First-principles data

Calculations on the reaction HfCl<sub>3</sub>(NCO)⁺(g) → HfCl<sub>3</sub>⁺(g) + NCO(g) with ωB97M-V//ωB97X-D3(BJ) (remark: not checked against measurements) yield a dissociation energy at 0 K of 2.13 eV. Calculations on the gas-phase fragmentation of TaHCl<sub>4</sub>⁺ to Cl⁺ and neutral TaHCl<sub>3</sub> with ωB97M-V//ωB97X-D3(BJ) (remark: not checked against measurements) yield a dissociation energy at 0 K of 7.18 eV. With ωB97M-V//ωB97X-D3(BJ), we obtain for the gas-phase dissociation PtMe3⁻ → PtMe2⁻ + CH3 (remark: not checked against measurements) a dissociation energy at 0 K of 2.35 eV. With ωB97M-V//ωB97X-D3(BJ), we obtain for the gas-phase dissociation ZnEt(NCO)⁻ → Zn(NCO)⁻ + C2H5 (remark: not checked against measurements) a dissociation energy at 0 K of 1.08 eV. With ωB97M-V//ωB97X-D3(BJ), we obtain for the gas-phase dissociation MoCl5(NHMe2)⁺ → MoCl4(NHMe2) + Cl⁺ (remark: not checked against measurements; far from the other functionals; a ground state's spin is unsure) a dissociation energy at 0 K of 5.70 eV. Calculations on the gas-phase dissociation TaCl3(OMe)⁺ → TaCl2(OMe) + Cl⁺ with ωB97M-V//ωB97X-D3(BJ) (remark: not checked against measurements; spin-contaminated) yield a dissociation energy at 0 K of 10.70 eV. With ωB97M-V//ωB97X-D3(BJ), we obtain for the gas-phase dissociation WF6(NMe3)⁻ (in loosely held pieces) → WF5(NMe3) + F⁻ (remark: not checked against measurements) a dissociation energy at 0 K of 3.22 eV. Calculations on the gas-phase dissociation P(NMe2)⁻ → P + NMe2⁻ with ωB97M-V//ωB97X-D3(BJ) (remark: not checked against measurements) yield a dissociation energy at 0 K of 3.10 eV. Calculations on the gas-phase dissociation MoO(OEt)⁻ → MoO⁻ + OEt with ωB97M-V//ωB97X-D3(BJ) (remark: not checked against measurements; a ground state's spin is unsure; a structure keeps a stray imaginary mode) yield a dissociation energy at 0 K of 4.30 eV. Calculations on the gas-phase dissociation TaOF⁺ → TaO + F⁺ with ωB97M-V//ωB97X-D3(BJ) (remark: not checked against measurements) yield a dissociation energy at 0 K of 15.10 eV. With ωB97M-V//ωB97X-D3(BJ), we obtain for the gas-phase dissociation SnH3(CF3)⁻ → SnH2(CF3)⁻ + H (remark: not checked against measurements) a dissociation energy at 0 K of 0.85 eV. With ωB97M-V//ωB97X-D3(BJ), we obtain for the gas-phase fragmentation of BHFCl⁺ to H⁺ and neutral BFCl (remark: not checked against measurements) a dissociation energy at 0 K of 6.11 eV. Calculations on the gas-phase dissociation HfF(NMe2)2⁻ → Hf(NMe2)2⁻ + F with ωB97M-V//ωB97X-D3(BJ) (remark: not checked against measurements) yield a dissociation energy at 0 K of 7.11 eV. Calculations on the gas-phase dissociation c-C4F7⁺ → C4F6⁺ (SMILES FC1(F)[C]C(F)(F)C1(F)F) (rearranged) + F (parent molecule: heptafluorocyclobutyl radical) with ωB97M-V//ωB97X-D3(BJ) (remark: not checked against measurements) yield a dissociation energy at 0 K of 2.10 eV. Calculations on P(SH)⁻(g) → P(g) + SH⁻(g) with ωB97M-V//ωB97X-D3(BJ) (remark: not checked against measurements) yield a dissociation energy at 0 K of 1.87 eV. With ωB97M-V//ωB97X-D3(BJ), we obtain for the gas-phase dissociation SnMe3Br⁻ → SnMe3 + Br⁻ (remark: not checked against measurements) a dissociation energy at 0 K of 0.74 eV. With ωB97M-V//ωB97X-D3(BJ), we obtain for bond cleavage in isolated InF(OH)<sub>2</sub>⁻ giving InF(OH) + OH⁻ (remark: not checked against measurements) a dissociation energy at 0 K of 3.41 eV. With ωB97M-V//ωB97X-D3(BJ), we obtain for the Cl⁻ + MoFCl<sub>2</sub> dissociation channel of isolated MoFCl<sub>3</sub>⁻ (remark: not checked against measurements) a dissociation energy at 0 K of 2.47 eV. Calculations on NH<sub>2</sub>⁺ formation by elimination of neutral Ga(NH<sub>2</sub>) from gas-phase Ga(NH<sub>2</sub>)<sub>2</sub>⁺ with ωB97M-V//ωB97X-D3(BJ) (remark: not checked against measurements) yield a dissociation energy at 0 K of 6.09 eV. Calculations on the gas-phase dissociation GaHEt2⁻ → GaHEt⁻ + C2H5 with ωB97M-V//ωB97X-D3(BJ) (remark: not checked against measurements; the ion is at best metastable) yield a dissociation energy at 0 K of 1.89 eV. With ωB97M-V//ωB97X-D3(BJ), we obtain for the gas-phase dissociation Mo(C4H6)(CO)4⁺ → Mo(CO)4 + 1,3-C4H6⁺ (ligand: butadiene) (remark: not checked against measurements; far from the other functionals) a dissociation energy at 0 K of 3.72 eV. Calculations on the gas-phase dissociation tBu-dad⁻ → (CH3)3CNCHCHN⁻ + tBu (parent molecule: 1,4-di-tert-butyl-1,4-diazabutadiene) with ωB97M-V//ωB97X-D3(BJ) (remark: not checked against measurements) yield a dissociation energy at 0 K of 2.34 eV. With ωB97M-V//ωB97X-D3(BJ), we obtain for the gas-phase dissociation ZnEtF⁺ → ZnF + C2H5⁺ (remark: not checked against measurements) a dissociation energy at 0 K of 1.21 eV. Calculations on the gas-phase dissociation MeSH⁺ → CH3⁺ + SH (parent molecule: methanethiol) with ωB97M-V//ωB97X-D3(BJ) (remark: not checked against measurements) yield a dissociation energy at 0 K of 3.56 eV.